Simulation summary

GGA-PBEsol gives chlorine in an interstitial position in diamond (carbon) (defect charge of -1) (remark: from a small supercell, whose images affect the defect strongly) a Cl self-force constant along the softest principal axis of 14.5 eV/Å², a middle eigenvalue of the on-site force-constant matrix of Cl of 50.0 eV/Å² and an on-site force constant of Cl along the stiffest direction of 89.4 eV/Å².
HSE06 predicts that chlorine in an interstitial position in w-aluminum nitride (defect charge of +1) has a Cl self-force constant along the softest principal axis of 4.5 eV/Å², a middle eigenvalue of the on-site force-constant matrix of Cl of 20.2 eV/Å² and an on-site force constant of Cl along the stiffest direction of 41.4 eV/Å².